Relaxed structures from a DFT study of a Si dangling bond (backed by two Si and one O) near the interface of Al-doped HfO2/SiO2 on Si(001)

They can include metastable forms and reference structures, such as a clean host or a free molecule. Learned potentials proposed many of the starting structures, and made any amorphous part.

A reaction's end (Al4H5Hf30O130Si122, net moment 1 μB), relaxed in r2SCAN:
291
Lattice="10.8885 0 0 0 10.8885 0 1.0586 -0.7859 38.2747" pbc="T T T"
O 0.229 5.314 0.023
O 8.262 8.071 0.013
O 2.981 2.801 0.14
Si 9.392 9.207 0.286
Si 1.966 1.551 0.398
Si 9.965 4.228 0.494
Si 1.241 6.5 0.535
Si 6.461 0.765 0.557
Si 7.234 6.93 0.557
Si 4.817 9.929 0.637
Si 4.111 3.848 0.656
Si 0.238 2.587 1.683
Si 0.101 8.13 1.73
Si 8.322 10.784 1.699
Si 5.647 2.579 1.848
Si 2.891 5.428 1.844
Si 8.41 5.368 1.831
Si 5.679 8.122 1.839
Si 3 10.846 1.781
Si 9.723 1.265 3.042
Si 1.551 3.975 3.146
Si 7.03 3.984 3.132
Si 1.557 9.464 3.051
Si 4.28 6.775 3.161
Si 9.721 6.764 3.2
Si 7.064 9.431 3.209
Si 4.27 1.292 3.253
Si 0.206 -0.071 4.437
Si 5.667 -0.088 4.54
Si 8.403 2.634 4.47
Si 0.206 5.361 4.499
Si 5.657 5.372 4.477
Si 2.901 8.127 4.486
Si 2.908 2.664 4.557
Si 8.38 8.086 4.583
Si 1.573 6.73 5.847
Si 1.54 1.278 5.867
Si 7.035 1.295 5.857
Si 4.304 4.028 5.862
Si 9.732 4.005 5.863
Si 6.997 6.714 5.893
Si 4.274 9.453 5.881
Si 9.767 9.467 5.86
Si 2.915 -0.069 7.238
Si 8.392 -0.067 7.205
Si 11.087 2.647 7.231
Si 5.661 2.655 7.21
Si 2.947 5.387 7.207
Si 8.371 5.356 7.242
Si 0.213 8.086 7.212
Si 5.632 8.084 7.24
Si 4.3 1.3 8.585
Si 9.727 1.278 8.586
Si 1.592 4.02 8.562
Si 7.004 3.998 8.597
Si 4.279 6.723 8.604
Si 9.739 6.74 8.594
Si 1.552 9.438 8.584
Si 7.022 9.47 8.563
Si 5.678 -0.059 9.942
Si 11.07 -0.098 9.941
Si 8.357 2.619 9.938
Si 2.934 2.661 9.944
Si 11.138 5.38 9.931
Si 2.912 8.09 9.94
Si 8.365 8.118 9.942
Si 5.647 5.364 9.953
Si 9.764 3.979 11.219
Si 1.564 1.259 11.261
Si 4.298 4.006 11.33
Si 1.581 6.747 11.343
Si 6.993 6.762 11.288
Si 4.292 9.453 11.253
Si 7.03 1.281 11.362
Si 9.7 9.471 11.352
Si 8.436 5.381 12.519
Si 2.958 -0.073 12.605
Si 11.061 2.585 12.6
Si 5.665 2.654 12.705
Si 2.973 5.393 12.697
Si 5.59 8.109 12.662
Si 11.082 8.116 12.689
Si 8.349 -0.082 12.788
Si 1.557 3.966 13.883
Si 7.072 4.108 13.921
Si 4.293 1.26 14.033
Si 9.708 6.719 13.985
Si 1.605 9.474 13.998
Si 9.742 1.296 14.131
Si 4.309 6.733 14.142
Si 6.911 9.437 14.106
Si 10.905 5.1 15.197
Si 6.252 5.879 15.225
Si 7.899 7.617 15.179
Si 0.597 0.219 15.341
Si 2.739 2.498 15.254
Si 8.598 3.015 15.299
Si 3.047 8.278 15.426
Si 5.262 10.524 15.46
O 1.642 1.393 15.79
O 9.771 4.063 15.756
O 4.158 9.386 15.893
H 3.349 3.166 16.43
O 0.852 5.584 16.502
H 8.249 7.937 16.582
O 7.823 2.643 16.691
O 6.185 5.383 16.79
O 2.313 7.723 16.791
O 11.167 10.383 16.777
O 5.679 0.305 16.881
Si 1.22 6.767 17.521
O 9.748 1.387 17.846
O 10.742 7.552 17.878
Si 8.34 2.114 18.127
Si 10.539 0.027 18.158
O 4.084 5.093 18.239
Si 5.624 5.569 18.278
Si 6.006 0.137 18.462
O 7.257 1.118 18.741
O 6.476 9.513 18.748
O 9.546 9.761 18.691
O 5.708 7.089 18.794
O 1.783 6.105 18.888
O 8.268 7.561 18.977
Si 9.756 8.181 18.986
O 8.582 3.26 19.242
O 6.407 4.646 19.333
O 0.717 0.335 19.353
Si 3.002 5.185 19.426
Si 6.792 8.098 19.435
O 4.815 0.567 19.468
O 2.53 3.661 19.803
Si 7.611 4.091 20.227
O 10.425 8.018 20.445
O 8.553 5.292 20.817
O 3.65 5.859 20.751
Si 11.184 0.683 20.88
O 9.556 0.934 20.915
O 6.727 8.147 21.048
O 6.873 0.147 21.307
O 0.98 2.075 21.342
Si 2.289 3.037 21.275
Hf 4.91 0.686 21.446
O 6.936 3.235 21.445
Si 8.34 0.438 21.832
O 3.528 2.192 21.902
O 0.654 10.339 21.869
O 2.017 4.318 22.247
O 1.904 7.851 22.197
O 3.89 10.129 22.19
Si 9.093 5.687 22.278
Hf 10.863 8.518 22.261
Hf 3 6.292 22.543
Al 7.59 8.492 22.476
O 8.85 9.844 22.497
O 10.645 5.501 22.628
O 8.916 7.299 22.667
O 8.174 1.35 23.186
O 8.155 4.794 23.287
O 5.452 1.436 23.38
Hf 6.842 2.95 23.424
O 4.21 7.547 23.505
Al 0.843 4.443 23.636
Hf 2.902 9.297 23.632
O 6.938 8.949 24.055
O 0.788 8.743 24.249
O 5.091 3.772 24.34
O 1.959 5.715 24.328
Hf 3.787 2.053 24.444
O 1.955 3.056 24.531
O 2.623 0.298 24.576
O 10.271 0.531 24.645
O 10.364 3.766 24.631
Hf 8.47 -0.287 24.658
Hf 8.748 5.082 25.263
O 6.924 6.159 25.28
Hf 5.577 7.889 25.251
Hf 11.187 2.04 25.408
O 7.518 3.402 25.379
O 3.972 9.241 25.412
O 10.202 6.316 25.766
O 7.537 0.837 25.855
O 4.338 6.313 25.931
Hf 10.98 8.194 26.046
O 9.231 9.296 26.011
Hf 5.689 4.701 26.14
Hf 2.509 5.324 26.203
O 4.308 1.424 26.305
Hf 2.97 -0.204 26.665
O 1.548 1.43 26.845
O 3.863 3.967 26.864
O 1.496 6.856 27.039
O 6.338 8.506 27.032
O 1.421 9.358 27.121
Hf 8.051 2.228 27.182
O 10.056 2.24 27.152
O 0.974 4.309 27.159
O 8.666 4.648 27.341
O 6.247 3.221 27.574
O 6.123 5.844 27.895
O 9.92 7.666 27.86
Hf 10.388 5.67 28.003
Hf 8.633 9.256 28.018
O 3.837 9.064 28.204
O 7.918 0.357 28.324
Hf 4.388 2.413 28.278
O 3.127 0.743 28.534
Hf 0.934 2.613 28.474
Hf 5.597 7.663 28.724
Hf 2.033 8.014 28.684
O 3.581 6.591 28.986
O 10.166 9.973 29.039
O 2.73 3.33 29.164
Hf 7.079 4.695 29.198
O 7.954 2.816 29.419
O 7.596 8.25 29.366
O 5.415 0.933 29.471
O 10.794 4.088 29.467
O 11.63 6.598 29.607
O 5.192 3.881 29.808
O 8.891 5.761 29.768
Hf 3.884 -0.545 29.896
Hf 7.387 1.066 30.077
O 1.868 9.501 30.117
Hf 3.568 5.002 30.201
O 11.688 1.507 30.257
O 6.428 6.304 30.45
O 5.031 8.674 30.471
Hf 10.92 -0.416 30.724
Al 8.06 7.089 30.75
Hf 10.907 5.351 31.038
O 8.897 0.19 31.127
O 1.945 4.845 31.441
O 3.803 -0.051 31.786
O 6.544 0.319 31.83
O 4.017 6.145 31.785
Al 1.197 2.198 31.874
O 9.449 6.621 32.038
O 7.463 8.254 32.01
O 10.081 9.17 32.21
O 10.85 3.458 32.332
Hf 5.409 7.627 32.26
O 0.914 7.069 32.526
O 11.443 0.663 32.609
O 2.727 2.477 32.631
Si 5.128 0.02 32.667
Hf 7.958 10.031 32.746
Si 10.362 7.711 32.89
O 7.245 3.451 33.129
Hf 2.539 6.021 33.234
O 6.247 6.061 33.213
O 5.639 9.485 33.245
O 3.502 8.001 33.354
O 5.089 1.396 33.491
O 4.652 3.939 33.521
O 9.135 1.415 33.584
Si 3.909 2.496 33.711
Si 6.159 4.563 33.743
Si 10.669 0.939 34.015
Si 10.931 3.716 34
Si 8.27 2.725 34.188
O 1.056 4.907 34.175
O 9.395 3.858 34.532
O 10.079 7.996 34.48
O 11.386 2.258 34.63
O 7.594 -0.462 34.675
O 3.454 -0.438 34.665
Si 3.186 8.858 34.71
O 10.653 -0.346 34.97
O 3.454 5.863 34.993
O 1.603 8.622 34.982
O 3.479 2.122 35.244
O 6.582 4.586 35.291
O 7.471 2.061 35.414
Si 10.993 9.007 35.425
Si 7.058 0.534 35.837
Si 3.858 0.644 35.842
O 4.02 8.221 35.937
O 5.449 0.475 36.144
H 10.959 5.737 36.337
Si 3.885 6.641 36.321
H 10.237 5.899 36.375
Si 6.358 4.958 36.822
O 5.286 6.152 36.951
O 10.827 8.898 37.019
O 2.895 0.252 37.102
O 7.829 0.238 37.231
O 7.741 5.447 37.466
O 2.778 6.505 37.477
H 5.603 8.823 37.495
O 5.847 3.634 37.571

A reaction's end (Al4H5Hf30O130Si122, net moment 1 μB), relaxed in r2SCAN:
291
Lattice="10.8885 0 0 0 10.8885 0 1.0586 -0.7859 38.2747" pbc="T T T"
O 2.982 2.794 0.139
Si 9.398 9.198 0.283
Si 1.961 1.55 0.397
Si 9.965 4.24 0.46
Si 1.235 6.499 0.524
Si 7.25 6.919 0.547
Si 6.462 0.764 0.557
Si 4.818 9.928 0.633
Si 4.108 3.847 0.65
Si 0.231 2.601 1.671
Si 0.104 8.127 1.73
Si 8.322 10.775 1.694
Si 5.647 2.58 1.844
Si 2.885 5.426 1.836
Si 8.419 5.362 1.829
Si 5.689 8.118 1.824
Si 2.999 10.843 1.777
Si 9.725 1.264 3.032
Si 1.559 9.461 3.05
Si 1.547 3.974 3.141
Si 7.032 3.984 3.129
Si 4.282 6.773 3.147
Si 4.269 1.291 3.247
Si 9.723 6.759 3.197
Si 7.064 9.427 3.205
Si 0.205 -0.072 4.432
Si 5.666 -0.09 4.534
Si 8.403 2.629 4.465
Si 0.209 5.361 4.5
Si 5.656 5.371 4.471
Si 2.906 8.124 4.48
Si 2.903 2.662 4.55
Si 8.38 8.08 4.578
Si 1.576 6.73 5.844
Si 1.539 1.276 5.863
Si 7.034 1.293 5.852
Si 4.3 4.026 5.854
Si 9.731 4.002 5.859
Si 6.994 6.712 5.89
Si 4.274 9.452 5.877
Si 9.766 9.465 5.853
Si 2.915 -0.07 7.234
Si 8.392 -0.07 7.2
Si 11.086 2.646 7.229
Si 5.658 2.654 7.204
Si 2.947 5.385 7.204
Si 8.37 5.354 7.238
Si 0.213 8.085 7.207
Si 5.631 8.084 7.237
Si 4.299 1.3 8.581
Si 9.726 1.276 8.582
Si 1.591 4.019 8.559
Si 7.002 3.997 8.592
Si 4.279 6.723 8.601
Si 9.739 6.739 8.589
Si 1.551 9.438 8.581
Si 7.022 9.47 8.56
Si 5.677 -0.059 9.939
Si 11.069 -0.099 9.939
Si 8.355 2.618 9.934
Si 2.933 2.66 9.941
Si 11.137 5.38 9.927
Si 2.911 8.089 9.937
Si 8.365 8.117 9.939
Si 5.646 5.363 9.95
Si 9.761 3.978 11.215
Si 1.562 1.259 11.259
Si 4.297 4.005 11.327
Si 1.58 6.747 11.34
Si 6.992 6.762 11.286
Si 4.291 9.453 11.25
Si 9.699 9.47 11.35
Si 7.028 1.28 11.36
Si 8.435 5.38 12.516
Si 2.957 -0.073 12.604
Si 11.059 2.585 12.597
Si 5.664 2.653 12.703
Si 2.972 5.393 12.694
Si 5.589 8.109 12.66
Si 11.081 8.116 12.687
Si 8.348 -0.083 12.786
Si 1.555 3.966 13.881
Si 7.07 4.108 13.92
Si 4.292 1.26 14.032
Si 9.706 6.718 13.983
Si 1.603 9.474 13.997
Si 9.74 1.296 14.129
Si 4.308 6.733 14.14
Si 6.909 9.437 14.104
Si 10.903 5.1 15.195
Si 6.25 5.879 15.225
Si 7.898 7.616 15.177
Si 0.596 0.22 15.341
Si 2.737 2.498 15.252
Si 8.596 3.014 15.299
Si 3.045 8.277 15.424
Si 5.26 10.524 15.46
O 1.641 1.393 15.789
O 9.77 4.063 15.755
O 4.156 9.386 15.891
H 3.345 3.169 16.428
O 0.849 5.584 16.5
H 8.248 7.937 16.579
O 7.823 2.643 16.691
O 6.183 5.383 16.789
O 2.312 7.722 16.789
O 11.166 10.384 16.777
O 5.678 0.302 16.881
Si 1.219 6.766 17.52
O 9.747 1.387 17.847
O 10.742 7.553 17.878
Si 8.338 2.114 18.128
Si 10.538 0.027 18.158
O 4.083 5.093 18.24
Si 5.623 5.568 18.279
Si 6.005 0.136 18.463
O 7.255 1.118 18.741
O 6.477 9.513 18.749
O 9.545 9.762 18.691
O 5.708 7.088 18.796
O 1.782 6.104 18.887
O 8.268 7.56 18.977
Si 9.755 8.181 18.986
O 8.581 3.259 19.243
O 6.406 4.645 19.333
O 0.715 0.335 19.354
Si 3 5.185 19.426
Si 6.792 8.098 19.436
O 4.815 0.565 19.469
O 2.529 3.662 19.805
Si 7.609 4.09 20.228
O 10.424 8.019 20.446
O 8.55 5.292 20.819
O 3.648 5.86 20.751
Si 11.183 0.684 20.881
O 9.555 0.934 20.917
O 6.728 8.146 21.049
O 6.873 0.147 21.309
O 0.978 2.075 21.343
Si 2.289 3.037 21.276
Hf 4.909 0.686 21.447
O 6.934 3.234 21.447
Si 8.339 0.437 21.835
O 3.527 2.192 21.902
O 0.653 10.34 21.87
O 1.902 7.852 22.198
O 3.888 10.129 22.192
O 2.017 4.317 22.25
Si 9.091 5.686 22.279
Hf 10.861 8.519 22.262
Hf 2.998 6.293 22.544
Al 7.589 8.491 22.478
O 8.85 9.844 22.5
O 10.643 5.498 22.628
O 8.915 7.298 22.669
O 8.172 1.349 23.189
O 8.154 4.793 23.29
O 5.45 1.435 23.382
Hf 6.841 2.95 23.426
O 4.207 7.547 23.506
Al 0.842 4.443 23.637
Hf 2.9 9.297 23.634
O 6.937 8.947 24.057
O 5.09 3.771 24.342
O 1.955 5.717 24.329
O 0.786 8.744 24.251
Hf 3.786 2.053 24.447
O 1.955 3.059 24.537
O 2.621 0.299 24.578
O 10.27 0.531 24.649
O 10.364 3.766 24.634
Hf 8.47 -0.288 24.661
Hf 8.747 5.081 25.266
O 6.923 6.158 25.283
Hf 5.574 7.888 25.252
Hf 11.187 2.04 25.412
O 7.518 3.401 25.382
O 3.97 9.24 25.414
O 10.2 6.315 25.771
O 7.536 0.835 25.859
O 4.335 6.311 25.932
Hf 10.981 8.193 26.048
O 9.231 9.295 26.015
Hf 5.687 4.7 26.143
Hf 2.507 5.321 26.203
O 4.308 1.423 26.308
Hf 2.969 -0.204 26.667
O 1.547 1.431 26.849
O 3.862 3.966 26.867
O 1.499 6.855 27.04
O 6.333 8.505 27.033
O 1.419 9.358 27.123
Hf 8.05 2.228 27.185
O 10.055 2.24 27.156
O 0.973 4.309 27.164
O 8.664 4.648 27.345
O 6.246 3.221 27.577
O 6.122 5.843 27.897
O 9.926 7.668 27.866
Hf 10.387 5.669 28.008
Hf 8.638 9.257 28.023
O 3.835 9.064 28.207
O 7.919 0.356 28.328
Hf 4.387 2.413 28.281
O 3.126 0.743 28.537
Hf 0.934 2.613 28.479
Hf 5.595 7.664 28.725
Hf 2.031 8.013 28.686
O 3.581 6.593 28.991
O 10.168 9.976 29.046
O 2.729 3.33 29.169
Hf 7.078 4.695 29.201
O 7.953 2.816 29.422
O 7.597 8.25 29.366
O 5.415 0.934 29.474
O 10.793 4.087 29.473
O 11.632 6.595 29.61
O 5.191 3.883 29.812
O 8.891 5.761 29.771
Hf 3.884 -0.544 29.899
Hf 7.387 1.066 30.08
O 1.868 9.501 30.121
Hf 3.566 5.003 30.205
O 11.688 1.51 30.264
O 6.427 6.305 30.451
O 5.031 8.675 30.473
Hf 10.922 -0.414 30.731
Al 8.059 7.089 30.752
Hf 10.907 5.352 31.043
O 8.898 0.192 31.132
O 1.944 4.843 31.45
O 3.803 -0.051 31.788
O 6.543 0.316 31.832
O 4.015 6.144 31.791
Al 1.197 2.204 31.881
O 9.449 6.622 32.042
O 7.463 8.254 32.011
O 10.081 9.172 32.22
O 10.85 3.464 32.345
Hf 5.408 7.626 32.26
O 0.915 7.07 32.526
O 11.444 0.667 32.615
O 2.727 2.479 32.638
Si 5.128 0.019 32.67
Hf 7.959 10.031 32.748
Si 10.363 7.71 32.896
O 7.25 3.451 33.128
Hf 2.537 6.023 33.241
O 6.25 6.061 33.211
O 5.638 9.483 33.247
O 3.502 8.001 33.352
O 5.091 1.396 33.492
O 4.656 3.938 33.521
O 9.137 1.418 33.59
Si 3.912 2.496 33.714
Si 6.163 4.563 33.74
Si 10.671 0.942 34.022
Si 10.929 3.722 34.014
Si 8.269 2.726 34.193
O 1.042 4.923 34.195
O 9.393 3.859 34.545
O 10.086 7.99 34.489
O 11.387 2.261 34.637
O 7.595 -0.463 34.676
O 3.456 -0.435 34.664
Si 3.191 8.86 34.709
O 10.655 -0.346 34.972
O 3.459 5.863 34.997
O 1.609 8.624 34.982
O 3.483 2.123 35.247
O 6.587 4.582 35.287
O 7.468 2.06 35.416
Si 10.999 9.007 35.428
Si 7.058 0.532 35.839
Si 3.859 0.644 35.843
O 4.03 8.224 35.931
O 5.449 0.473 36.147
Si 3.896 6.645 36.321
H 10.706 5.83 36.397
Si 6.362 4.953 36.819
O 5.3 6.157 36.945
O 10.839 8.903 37.022
O 2.892 0.251 37.1
O 7.833 0.238 37.231
H 10.371 2.913 37.513
O 7.748 5.423 37.468
O 2.796 6.52 37.485
H 5.606 8.827 37.49
O 5.836 3.632 37.561
O 1.272 4.551 38.258
O 9.35 7.257 38.261

A reaction's end (Al4H5Hf30O130Si122, net moment 1 μB), relaxed in HSE06:
291
Lattice="10.8885 0 0 0 10.8885 0 1.0586 -0.7859 38.2747" pbc="T T T"
O 0.258 5.366 0.035
O 8.343 8.025 0.012
O 3.009 2.805 0.154
Si 9.43 9.195 0.299
Si 2 1.556 0.419
Si 10.033 4.267 0.539
Si 6.473 0.746 0.573
Si 1.285 6.526 0.568
Si 7.281 6.927 0.569
Si 4.131 3.855 0.674
Si 4.829 9.921 0.677
Si 0.281 2.599 1.705
Si 8.346 10.779 1.699
Si 3.026 -0.028 1.814
Si 0.135 8.149 1.758
Si 5.672 2.579 1.853
Si 2.918 5.431 1.872
Si 8.448 5.379 1.862
Si 5.724 8.123 1.855
Si 9.743 1.275 3.04
Si 7.053 3.991 3.139
Si 1.581 9.485 3.075
Si 1.576 3.987 3.171
Si 4.312 6.785 3.173
Si 9.745 6.786 3.22
Si 7.09 9.446 3.222
Si 4.295 1.313 3.27
Si 0.223 -0.05 4.446
Si 5.69 -0.072 4.545
Si 8.425 2.643 4.471
Si 0.227 5.378 4.511
Si 5.683 5.381 4.484
Si 2.929 8.142 4.491
Si 2.934 2.681 4.575
Si 8.403 8.106 4.597
Si 1.594 6.751 5.849
Si 1.557 1.298 5.872
Si 7.054 1.313 5.859
Si 4.325 4.048 5.871
Si 9.747 4.021 5.863
Si 7.015 6.731 5.896
Si 4.294 9.472 5.883
Si 9.785 9.491 5.867
Si 2.932 -0.05 7.234
Si 8.408 -0.046 7.205
Si 0.213 2.669 7.23
Si 5.68 2.674 7.209
Si 2.964 5.41 7.206
Si 8.387 5.373 7.239
Si 0.232 8.107 7.208
Si 5.648 8.103 7.237
Si 4.313 1.324 8.576
Si 9.739 1.302 8.581
Si 1.602 4.048 8.553
Si 7.018 4.02 8.592
Si 4.291 6.748 8.598
Si 9.753 6.763 8.584
Si 1.565 9.463 8.578
Si 7.032 9.495 8.555
Si 11.082 -0.072 9.931
Si 5.689 -0.032 9.93
Si 8.37 2.642 9.929
Si 2.944 2.689 9.925
Si 5.657 5.386 9.939
Si 11.146 5.406 9.92
Si 2.92 8.115 9.928
Si 8.375 8.143 9.924
Si 1.569 1.298 11.241
Si 9.769 4.008 11.207
Si 4.296 9.485 11.233
Si 7.038 1.307 11.349
Si 4.305 4.031 11.312
Si 1.584 6.776 11.328
Si 7 6.79 11.264
Si 9.704 9.498 11.331
Si 8.433 5.409 12.498
Si 2.962 -0.031 12.575
Si 11.067 2.62 12.586
Si 5.598 8.137 12.627
Si 5.671 2.683 12.685
Si 2.974 5.418 12.67
Si 11.079 8.145 12.667
Si 8.358 -0.056 12.768
Si 1.561 4.002 13.872
Si 7.066 4.144 13.904
Si 4.299 1.291 14.007
Si 9.701 6.744 13.957
Si 1.591 9.531 13.952
Si 9.741 1.333 14.109
Si 4.309 6.769 14.093
Si 6.916 9.459 14.068
Si 7.888 7.635 15.146
Si 2.749 2.529 15.23
Si 10.896 5.133 15.178
Si 6.229 5.912 15.204
Si 0.593 0.265 15.326
Si 8.59 3.048 15.278
Si 3.039 8.329 15.34
Si 5.27 10.544 15.416
O 9.768 4.09 15.727
O 1.649 1.429 15.755
O 4.158 9.412 15.822
H 3.359 3.19 16.408
O 0.818 5.643 16.486
H 8.239 7.96 16.546
O 7.799 2.685 16.659
O 2.265 7.798 16.682
O 5.691 0.287 16.846
O 6.119 5.433 16.769
O 11.156 10.454 16.769
Si 1.183 6.872 17.448
O 9.698 1.428 17.82
O 10.702 7.645 17.804
Si 10.504 0.085 18.142
Si 8.287 2.146 18.101
O 4.028 5.147 18.23
Si 5.576 5.591 18.267
Si 5.995 0.114 18.43
O 7.202 1.151 18.708
O 6.519 9.509 18.708
O 9.518 9.814 18.667
O 1.775 6.31 18.834
O 5.709 7.095 18.815
O 8.276 7.578 18.965
Si 9.743 8.237 18.952
O 8.528 3.282 19.223
O 6.343 4.632 19.302
O 0.653 0.412 19.354
O 4.787 0.466 19.426
Si 2.909 5.305 19.375
Si 6.803 8.108 19.428
O 2.257 3.85 19.706
Si 7.55 4.103 20.206
O 10.43 8.082 20.403
O 3.568 5.913 20.721
O 8.468 5.316 20.799
Si 11.124 0.756 20.88
O 9.496 0.978 20.954
O 6.739 8.175 21.039
Si 2.233 3.103 21.137
O 6.814 0.209 21.317
O 0.924 2.145 21.337
Hf 4.825 0.719 21.396
O 3.544 2.253 21.437
O 6.901 3.251 21.436
Si 8.276 0.457 21.852
O 0.605 10.409 21.861
Si 9.067 5.681 22.242
O 1.872 7.903 22.193
Hf 10.852 8.581 22.219
O 3.813 10.179 22.206
O 2.066 4.285 22.267
O 10.618 5.43 22.523
Hf 2.95 6.324 22.522
Al 7.581 8.475 22.486
O 8.803 9.861 22.511
O 8.935 7.298 22.638
O 8.095 1.328 23.23
O 8.142 4.806 23.281
O 5.271 1.54 23.394
Hf 6.777 2.951 23.397
O 4.16 7.556 23.505
Al 0.813 4.447 23.568
Hf 2.876 9.342 23.654
O 6.92 8.88 24.071
O 0.754 8.777 24.24
O 5.123 3.827 24.335
O 1.86 5.766 24.277
O 10.372 3.756 24.599
Hf 8.509 -0.295 24.678
O 2.672 0.359 24.667
O 10.27 0.581 24.675
O 1.996 3.182 24.67
Hf 3.834 2.143 24.777
Hf 5.526 7.841 25.237
Hf 8.721 5.035 25.252
O 6.906 6.118 25.3
O 7.507 3.362 25.376
O 3.93 9.201 25.428
Hf 11.198 2.075 25.459
O 10.161 6.267 25.795
O 7.566 0.795 25.892
O 4.279 6.195 25.922
Hf 11.003 8.116 26.026
O 9.266 9.265 26.032
Hf 2.455 5.152 26.081
Hf 5.69 4.681 26.153
O 4.438 1.236 26.472
O 3.844 3.706 26.628
Hf 2.971 -0.266 26.719
O 1.6 1.432 26.859
O 1.513 6.74 27.014
O 6.243 8.43 27.018
O 1.421 9.277 27.12
Hf 8.055 2.202 27.199
O 10.068 2.188 27.186
O 0.942 4.226 27.151
O 8.652 4.593 27.352
O 6.239 3.192 27.592
O 6.085 5.795 27.918
O 10.002 7.646 27.881
Hf 10.396 5.616 28.003
Hf 8.716 9.239 28.045
O 3.808 9.032 28.23
Hf 4.417 2.331 28.337
O 7.931 0.314 28.351
Hf 0.968 2.564 28.512
O 3.08 0.714 28.615
Hf 5.59 7.629 28.735
Hf 2.014 7.929 28.662
O 3.591 6.564 29.031
O 2.763 3.347 29.115
O 10.206 9.976 29.072
Hf 7.081 4.654 29.202
O 7.622 8.207 29.336
O 7.936 2.769 29.434
O 5.408 0.883 29.503
O 10.81 4.043 29.48
O 11.639 6.528 29.607
O 5.197 3.839 29.831
O 8.897 5.718 29.77
Hf 3.837 -0.613 29.933
Hf 7.389 1.015 30.096
O 1.856 9.425 30.137
Hf 3.582 4.974 30.233
O 11.718 1.486 30.313
O 6.436 6.272 30.452
O 5.036 8.637 30.486
Al 8.066 7.055 30.737
Hf 10.942 -0.444 30.772
Hf 10.914 5.31 31.05
O 8.904 0.148 31.154
O 1.952 4.808 31.462
O 3.805 -0.103 31.818
O 6.548 0.269 31.843
O 4.026 6.095 31.829
Al 1.214 2.178 31.931
O 9.459 6.593 32.035
O 7.47 8.213 32
O 10.09 9.134 32.238
Hf 5.421 7.58 32.269
O 10.864 3.435 32.38
O 0.912 7.023 32.534
O 11.459 0.636 32.647
Si 5.136 -0.027 32.683
O 2.754 2.46 32.661
Hf 7.961 9.98 32.755
Si 10.366 7.669 32.905
O 7.281 3.425 33.154
O 6.266 6.022 33.228
Hf 2.534 5.994 33.267
O 5.654 9.438 33.254
O 3.508 7.968 33.362
O 5.102 1.349 33.5
O 9.157 1.391 33.62
O 4.695 3.894 33.571
Si 3.94 2.459 33.737
Si 6.196 4.531 33.773
Si 10.94 3.69 34.048
Si 10.683 0.913 34.051
Si 8.284 2.689 34.223
O 1.043 4.896 34.226
O 10.101 7.952 34.499
O 9.41 3.813 34.592
O 3.454 -0.466 34.679
O 7.609 -0.516 34.681
O 11.408 2.228 34.66
Si 3.196 8.831 34.713
O 10.666 -0.381 34.989
O 3.445 5.85 35.024
O 1.617 8.591 34.981
O 3.503 2.083 35.263
O 6.639 4.557 35.313
O 7.455 1.999 35.41
Si 11.012 8.973 35.437
Si 7.062 0.471 35.841
Si 3.871 0.606 35.858
O 4.041 8.21 35.934
O 5.457 0.417 36.147
Si 3.91 6.637 36.332
Si 6.393 4.964 36.833
O 5.329 6.162 36.919
O 10.868 8.874 37.03
O 2.921 0.241 37.131
O 7.821 0.173 37.236
O 7.764 5.46 37.486
O 2.845 6.529 37.524
H 5.588 8.815 37.541
O 5.857 3.662 37.596
H 8.233 2.65 37.673
H 8.959 2.814 37.756
